Computed values

Crystal  Symmetry  System  Method  Ionization potential [eV]  experiment
rock-salt OZn (001)  -  8.5 Å thick film  GGA-PBEsol  5.20  OZn (P63mc): ionisation energy 7.4 eV
Cd2SeTe  P3m1  (11-20) surface, 4.4 Å film  TPSS  5.75  -